DFT results

r2SCAN meta-GGA gives a Ga atom (bonded to 5 O; to 4 O without the defect; 2.59 Å from the defect) at an O vacancy holding one H (charge -1; as H on metal; the missing O was bonded to 1 In, 1 Ga and 1 Zn; nearest metals In at 1.5 Å, Ga at 1.6 Å, Ga at 2.6 Å, Ga at 3.5 Å and Ga at 3.6 Å) in InGaZnO4 in the amorphous phase (remark: such values missed their lab check; a learned potential made the glass; the structure isn't a minimum in HSE06; metals trap two of the electrons, and in HSE06 such forms are almost never as stable as charge +1) a C_Q (e²qQ/h) of ⁷¹Ga of 30.2 MHz and an EFG tensor asymmetry of 0.62.